First-principles data

Formula & Case & Method & Remark & Result \\
\hline
wz-AlN with a cation-site Gd concentration of 16.7% & (0001) film, +2% biaxial strain, Al$_{40}$Gd$_{8}$N$_{48}$ SQS cell, homogeneous polarization switching via the h-BN-like structure & DFT (LDA) & - & spontaneous polarization (half the charge switched along c) 111.2 μC/cm² \\
an isolated pair of neutral Li and Tc atoms & lowest electronic state found & scalar-relativistic r2SCAN & - & highest occupied orbital energy (0.1 Å apart) -4.49 eV; highest occupied orbital energy (0.125 Å apart) -4.55 eV; highest occupied orbital energy (0.15 Å apart) -4.60 eV; highest occupied orbital energy (0.2 Å apart) -4.68 eV; highest occupied orbital energy (0.25 Å apart) -4.72 eV; highest occupied orbital energy (0.3 Å apart) -4.45 eV \\
bare m-HfO$_{2}$($\bar{1}$11) surface & Cl atom (bonded to Hf of the surface) of reacted HCl (split into Cl (on Hf) and H (on O)), surface coverage 0.76 nm⁻² & r2SCAN on r2SCAN+rVV10 geometries & other products may be lower & Bader charge of Cl (ground state) -0.73 e; Bader charge of Cl (with the core hole, counting its charge) 0.03 e; adsorbate's gain of Bader electrons with the core hole (which overstates the charge transfer) 0.25 \\
reaction of HF with Sc(OH)F(H$_{2}$O)–OSc(OH)$_{2}$(H$_{2}$O) (model compound for Sc$_{2}$O$_{3}$) that cleaves the Sc–O linkage in aqueous solution & with 3 more explicit water molecules and 1 mol dm⁻³ etchant, entering group attaches to the metal first, not the most favourable route found & LC-ωPBE-D3(BJ)/SMD//B3LYP-D4 & this method missed its lab check; the metal has fewer neighbors than in many solids, so may react far more easily than its film; the metal may hold too few waters; ωB97M-V's barriers on metals are below measured ones; forms with a further bridge, which can be much lower, were left out & Gibbs energy barrier at 25 °C (largest rise from the reactants or any minimum reached first) 50.4 kJ/mol \\
single Mo adatom on a single pseudomorphic layer of Ag on W(110) & - & r2SCAN+rVV10 & this method missed its lab check on metal adatoms; the clean slab's structure differs between functionals; the added element's arrangement is assumed & adsorption energy from the free atom (negative if bound) -2.304 eV \\
O vacancy with 2 La substituting for 2 neighboring Hf near the a-HfO$_{2}$/a-In$_{2}$O$_{3}$ interface & z = 5.4 Å into amorphous HfO$_{2}$, with z = 0 at interface 1 & DFT-HSE06 & one site in one model; this method missed its lab check & isotropic O-17 hyperfine coupling of the atom with the most spin (charge state +1) -79.0 MHz \\
hafnon (hafnium silicate) & pair made of a substitutional N impurity at the O site and an O vacancy defect, charge +1, atom: N with 1 Si at 1.63 Å and 2 Hf at 2.15 Å, part of the defect & r2SCAN ΔSCF & such values missed their lab check & core-level N 1s binding-energy shift (relative to N on O's site at charge -1) 1.25 eV; initial-state part of the N 1s shift (relative to N on O's site at charge -1) 1.28 eV; final-state (screening) part of the N 1s shift (relative to N on O's site at charge -1) -0.03 eV \\
clean (001) surface of GaAs in the c(4×4)β structure & reaction InCH3(g) → InCH3* (adsorption of a growth species), 1.28 nm² surface cell & r2SCAN+rVV10 & not checked against measurements; a bond of the slab itself opens & adsorption energy (negative if bound) -1.91 eV \\
amorphous Ta$_{2}$O$_{5}$ surface with an OH density of 4.7 nm⁻² & reaction [C4H9S]* + Ru(tmm)(CO)3 → [C4H9S]Ru(tmm)(CO)2* + CO (Ru(tmm)(CO)3 = tricarbonyl(trimethylenemethane)ruthenium) at a full inhibitor layer of butanethiol (bound by BuSH + OH* → C4H9S* + H2O; 3.1 per nm²), less one molecule per cell,, 1.27 nm² supercell & r2SCAN+rVV10 & not checked against measurements; one patch of a glass that a learned potential made; the slab has a lower form & reaction energy (from the separated reactants to the adsorbed products) 0.59 eV; reaction energy (from the separated reactants to the separated products) 0.75 eV \\
gas-phase dissociation ZnCl2(AsH3)⁺ (in loosely held pieces) → ZnCl(AsH3) + Cl⁺ & - & ωB97M-V//ωB97X-D3(BJ) & not checked against measurements; DFT may falsely share the charge between the ion's pieces & dissociation energy at 0 K 8.08 eV \\
indium antimonide-I & interstitial B, chemical potentials referenced to the elemental phases & r2SCAN+rVV10 with HSE06 band edges & an unsure finite-size correction; a lower state may be missing; not checked against measurements & formation energy with Fermi level in mid gap 3.37 eV; most stable charge with Fermi level in mid gap 1 e \\
single Ir adatom at a densely packed step edge of Mo(110) & - & DFT-PBEsol & the same calculation in r2SCAN+rVV10 missed its lab check on metal adatoms & adsorption energy at the step's foot, from the free atom (negative if bound) -8.537 eV \\